First-principles data

C14H8Cl2 (P-1) by HSE06 => calculated band gap 2.26 eV
SrPd6Sn4 (P-6m2) by r2SCAN => shear modulus 23.7 GPa, Young's modulus 66.5 GPa, Poisson ratio 0.40, density 9.23 g/cm³, hydrostatic bulk modulus 113 GPa, universal anisotropy index 0.26
RbReO4 (I41/a) by r2SCAN => energy above hull 0.0 meV/atom, cohesive energy 5.33 eV/atom, density 4.95 g/cm³, formation energy with spin-orbit coupling -2.039 eV/atom [lab value: density = 4.99 g/cm³ (H0_4), formation enthalpy = -256.9 kcal/mol (298 K)]
Ca2TiRh5B2 (P4/mbm) by r2SCAN => nearest neighbours (Rh–B) 2.20 Å, nearest neighbours (Ti–Rh) 2.69 Å, nearest neighbours (Ca–B) 2.76 Å